DFT results

Formula; Space group; Method; Result
As2Mg2Ra; P-3m1; r2SCAN+rVV10 shifted to the HSE06 gap; "ordinary-ray index of refraction at a wavelength of 589 nm 3.40; real part of the refractive index for E ∥ c at 589 nm 3.62"
ILi2RbTe; I4mm; r2SCAN+rVV10; "distance to the convex hull 60 meV atom⁻¹; cohesive energy 2.94 eV atom⁻¹; calculated density 3.75 g/cm^3; formation enthalpy with spin-orbit coupling -1.322 eV atom⁻¹"